crystal; space group; case; theory; remark; result
HfZrCTe; P-3m1; -; hybrid DFT (HSE06); -; calculated energy band gap 0.00 eV
(010)-oriented orthorhombic CaRhZn surface; Pnma, No. 62; film thickness 13.1 Å; r2SCAN+rVV10; -; near-Fermi-level density of states (DOS, window half-width ≈ 0.2 eV) 0.409 states/eV per atom
(110)-oriented tetragonal Co2PtNi2Al5 surface; P4/mmm, No. 123; film thickness 8.0 Å; hybrid DFT (HSE06); doubtful: it includes the strain energy of another functional's geometry; surface energy σ 1.93 J/m^2
triclinic Ge6SSe4Te; P1, No. 1; neutral Ge vacancy (V_Ge) (site 6 of 6), 24-atom host supercell, chemical potentials taken from the elemental phases; PET-MAD-S 1.6 (machine-learned potential); doubtful: this method may have relaxed the cell to another structure than the given one; formation energy -0.18 eV